{"formula": "gaseous Ir(iPr-amd)⁻", "case": "doublet, rearranged, anion of: (N,N'-diisopropylacetamidinato)iridium", "xc": "ωB97X-D3(BJ)", "remark": "a ground state's spin is unsure", "shortest d(Ir–N) [Å]": 1.980}